Simulation summary

According to HSE06, the (001) face of cubic RhPSe in P213, no. 198 (11.6 Å thick layer) has a calculated energy gap of 0.69 eV. According to PBEsol, rhombohedral Mn3Fe4 in R3m, no. 160 (remark: not the ground state) has a calculated energy gap of 0.00 eV. According to r²SCAN, the (110) face of tetragonal ScZr4N5 in I4/m, no. 87 (20.3 Å thick layer) has a calculated energy gap of 0.00 eV. According to HSE06, the (11-20) surface of ZnSnSbBi in R3m (9.1 Å film) has a calculated energy gap of 0.25 eV. According to HSE06, the (110) face of orthorhombic Y3Cu2 in Cmmm, no. 65 (4.2 Å thick layer) has a calculated energy gap of 0.00 eV. At the HSE06 level, the (110) face of monoclinic Ta5Cu in C2/m, no. 12 (6.4 Å thick layer) shows a calculated energy gap of 0.00 eV. At the HISS level, cubic Ra2LuMoO6 in Fm-3m, no. 225 shows a calculated energy gap of 0.00 eV. According to HSE06, the (001) surface of YbAuIn2 in Cmcm (3.8 Å film) has a calculated energy gap of 0.00 eV.